Formula & Space group & Case & Functional & Remark & Result \\
\hline
zinc blende gallium nitride & - & +2.25% uniaxial strain along [111], other dimensions held & PBEsol & - & energy relative to the unstrained cell 6.688 meV/atom; uniaxial stress, positive in tension 8.401 GPa \\
CoCu$_2$SiSe$_4$ & I$\bar{4}$2m, No. 121 & - & HISS & not the ground state & computed band gap 2.12 eV \\
Bi4Se3O4 & Amm2 & -3.6% biaxial strain in the (010) plane & PBEsol & - & volume 18.6 Å³ per atom \\
Cu$_2$NiSiO$_4$ & P2/m, No. 10 & - & PBE0 & - & largest spin moment on one atom 1.711 μB \\
molybdenum phosphide (MoP) & P$\bar{6}$m2, No. 187 & +4.5% shear strain between [0001] and [11-20] & MS0 & - & density of states within about 0.2 eV of the Fermi level 0.365 states/eV per atom; mean Fermi velocity 6.472 10⁵ m/s; Drude plasma energy (mean over directions) 5.519 eV; resistivity times mean free path, ρλ (mean over directions) 11.51 10⁻¹⁶ Ω m²; energy relative to the unstrained cell 16.31 meV/atom; shear stress 8.110 GPa \\
AlIn$_3$Se$_4$ & Pm$\bar{3}$m, No. 221 & - & MACE-MPA-0 (machine-learned potential) & - & bulk modulus 33 GPa \\
SNF & P$\bar{4}$2$_1$c, No. 114 & at 4 GPa & DD-r²SCANH & - & computed smallest direct gap 6.546 eV \\
Sr4GeTeI2 & P2/m & -1.5% uniaxial strain along [100] & PET-OMAD-S (machine-learned potential) & - & energy relative to the unstrained cell 0.920 meV/atom; uniaxial stress, positive in tension -0.528 GPa \\
LaAl$_2$Si$_2$ & P$\bar{3}$m1, No. 164 & on the lattice of MgAl2Si2 & LDA & - & density of states within about 0.2 eV of the Fermi level 0.349 states/eV per atom \\
NaLiBe2As2 & P-3m1 & - & PBEsol & - & bulk modulus 48 GPa \\
MnCo$_3$Ga$_2$ & P2/m, No. 10 & - & PBEsol+SOC & - & density of states within about 0.4 eV of the Fermi level 0.696 states/eV per atom; largest spin moment on one atom 2.988 μB; largest orbital moment on one atom, in size 0.019 μB \\
Cs$_2$GeCl$_5$I & I4mm, No. 107 & - & r2SCAN & - & lattice constant a 7.706 Å; lattice constant c 10.10 Å; density 3.558 g/cm³; mean distance to the nearest neighbour 2.679 Å \\
Cs$_2$SrF$_4$ & I4/mmm, No. 139 & +0.5% biaxial strain in the (001) plane & HSE06 & - & lowest optical phonon at the zone centre (negative if imaginary) 22.79 cm⁻¹ \\
FeCo4Zn3 & P4/mmm & - & MACE-MPA-0 (machine-learned potential) & - & shear modulus (Hill average) 69.81 GPa; Young's modulus (Hill average) 183.4 GPa; elastic constant C11 213.6 GPa; elastic constant C12 143.8 GPa; elastic constant C13 143.0 GPa; elastic constant C33 193.2 GPa \\
ScAlN$_2$ & P4/nmm, No. 129 & - & LDA (VWN) & doubtful: the gap is so narrow that the bands may be crossed or inverted & computed band gap 0.14 eV \\
Pt4Ta3Nb & I4/mmm & - & r²SCAN+D3(BJ) & - & computed band gap 0.00 eV \\
Zr2PtNiGe2 & P-4m2 & - & PET-OMat-S (machine-learned potential) & without LO-TO splitting & highest zone-center phonon frequency 239 cm⁻¹ \\
cubic perovskite cesium magnesium chloride & - & at 1 GPa & BLYP & - & lowest optical phonon at the zone centre (negative if imaginary) 78.19 cm⁻¹; mean electronic relative permittivity 2.903; long-wavelength refractive index (mean over directions) 1.704; birefringence (extraordinary less ordinary index) 0.000 \\
half-Heusler ScRhTe & - & +2.25% biaxial strain in the (001) plane, other dimensions held & HSE06 & without LO-TO splitting & highest zone-center phonon frequency 217 cm⁻¹ \\
Ti$_4$TaCo$_3$ & P4/mmm, No. 123 & - & PBEsol & - & density of states within about 0.2 eV of the Fermi level 1.015 states/eV per atom; shear modulus (Hill average) 56.84 GPa; Young's modulus (Hill average) 154.7 GPa; elastic constant C11 262.2 GPa; elastic constant C12 153.1 GPa; elastic constant C13 151.1 GPa \\
TeP$_2$O$_6$F$_2$ & P$\bar{3}$, No. 147 & - & r²SCANh & - & computed band gap 5.03 eV \\
Na$_2$SCl$_4$IBr & I4, No. 79 & - & r2SCAN & - & lowest optical phonon at the zone centre (negative if imaginary) 29.73 cm⁻¹; mean electronic relative permittivity 4.142; long-wavelength refractive index (mean over directions) 2.035; birefringence (extraordinary less ordinary index) 0.460 \\
Al$_4$P$_3$Sb & R3m, No. 160 & - & r2SCAN & - & lowest optical phonon at the zone centre (negative if imaginary) 59.34 cm⁻¹; mean lattice thermal conductivity at 300 K 34.93 W/(m K); lattice thermal conductivity across the c axis at 300 K 45.24 W/(m K); mean lattice thermal conductivity at 300 K with a single isotope of each element 35.32 W/(m K) \\
Sc3SbSe2Te4 & R3m & - & vdW-DF-cx & doubtful: the gap is so narrow that the bands may be inverted & mean electron effective mass 0.77 electron masses \\
Ga$_2$PSb & R3m, No. 160 & - & LDA & - & volume 23.6 Å³ per atom \\
Ge5Si2C & Cmm2 & - & rSCAN & - & computed band gap 0.00 eV \\
KVOBr$_3$Cl & P1, No. 1 & - & r2SCAN & doubtful: it includes the strain energy of another functional's geometry & formation energy -1.66 eV per atom \\
In$_4$NAs$_3$ & P3m1, No. 156 & at 6 GPa & PBEsol & without LO-TO splitting & highest zone-center phonon frequency 519 cm⁻¹ \\
WMoPt2 & Cmmm & - & PBEsol & - & density of states within about 0.2 eV of the Fermi level 0.794 states/eV per atom; mean Fermi velocity 3.885 10⁵ m/s; shear modulus (Hill average) 161.8 GPa; Young's modulus (Hill average) 414.4 GPa; Drude plasma energy (mean over directions) 5.914 eV; resistivity times mean free path, ρλ (mean over directions) 7.912 10⁻¹⁶ Ω m² \\
Sc$_2$Ti$_4$O$_{11}$ & C2/m, No. 12 & - & HSE06 & - & mean distance from the Sc site to its 5 nearest neighbours 2.158 Å \\
TiRh$_2$ & Cmmm, No. 65 & - & r2SCAN & - & formation energy -0.76 eV per atom \\
CSi$_3$ & P$\bar{6}$m2, No. 187 & - & r2SCAN & - & density 2.699 g/cm³; mean distance to the nearest neighbour 2.028 Å; lattice constant a 3.422 Å; lattice constant c 11.68 Å; mean distance from the C site to its 4 nearest neighbours 2.019 Å \\